Simulation summary

* cubic HfO2 in No. 225, P = 3 GPa: DFT-PBEsol hole effective mass (harmonic mean over directions) 0.707 m_e
* Mn2RhCo in No. 225: DFT-PBEsol crystallographic density D_x 9.185 g/cm^3, mean nearest-neighbour distance 2.517 Å, lattice constant a 5.814 Å, average distance from the Mn site to its 8 nearest neighbors 2.517 Å